First-principles data

Task: estimate the r2SCAN result for the (100) surface of Y<sub>2</sub>Ni<sub>2</sub>Sn (P4/mbm, #127) (3.6-Å-thick slab).
Answer: near-Fermi-level density of states (DOS, window half-width ≈ 0.2 eV) 0.724 states/eV per atom

Task: estimate the LDA result for a (100) film of YAu (approximately 11 Å thick, with Pd on the outermost Au sites).
Answer: near-Fermi-level density of states (DOS, window half-width ≈ 0.2 eV) 0.669 states/eV per atom

Task: estimate the HISS result for Rh3In (I4/mmm).
Answer: near-Fermi-level density of states (DOS, window half-width ≈ 0.2 eV) 0.332 states/eV per atom and mean Fermi velocity ⟨v<sub>F</sub>⟩ 3.799 10⁵ m/s

Task: estimate the HSE06 result for the (110) surface of Hf5Mn4Ga (P4/mmm) (8.9 Å film).
Answer: near-Fermi-level density of states (DOS, window half-width ≈ 0.2 eV) 0.563 states/eV per atom, spin polarization ratio near the Fermi energy -7.44 % and highest spin magnetic moment among all atomic sites 3.987 μ_B

Q: What does HSE06 give for the (10-11) surface of Pt<sub>2</sub>Sn<sub>5</sub> (R-3m, #166) (7.8-Å-thick slab) (remark: doubtful)?
A: The near-Fermi-level density of states (DOS, window half-width ≈ 0.2 eV) is 0.353 states/eV per atom.

Task: estimate the HISS result for the (110) surface of YZrZn<sub>2</sub> (P4/mmm, #123) (9.6-Å-thick slab).
Answer: near-Fermi-level density of states (DOS, window half-width ≈ 0.2 eV) 0.559 states/eV per atom

Task: estimate the LDA result for the (100) surface of Nb<sub>2</sub>WSi<sub>2</sub> (P4/mbm, #127) (13.1-Å-thick slab).
Answer: near-Fermi-level density of states (DOS, window half-width ≈ 0.2 eV) 0.508 states/eV per atom

Task: estimate the HSE06 result for the (100) surface of Pd<sub>2</sub>CuIn (I4/mmm, #139) (6.1-Å-thick slab).
Answer: near-Fermi-level density of states (DOS, window half-width ≈ 0.2 eV) 0.265 states/eV per atom